DFT results

Hg₂ZnSTe₂ [Imm2], Te_S (q = 0) center, 30-atom simulation cell / GGA-PBEsol / mean outward shift of the defect site's first shell of neighbours 0.229 Å / largest shift of a host atom 0.308 Å
HfSSe [P6̄m2], Va_Hf (q = 0) center (next to 6 Se), 24-atom simulation cell / PBE+D3(BJ) / mean outward shift of the defect site's first shell of neighbours -0.234 Å / largest shift of a host atom 0.545 Å
YScSi₂O₇ [C2], Va_O (q = 0) center (site 3 of 4), 33-atom simulation cell / GGA-PBEsol / mean outward shift of the defect site's first shell of neighbours -0.284 Å / largest shift of a host atom 0.307 Å
ordered Sn₀.₅Si₀.₅O₂ [P2₁], Va_O (q = 0) center (site 3 of 4), 24-atom simulation cell / GGA-PBEsol / mean outward shift of the defect site's first shell of neighbours 0.006 Å / largest shift of a host atom 0.426 Å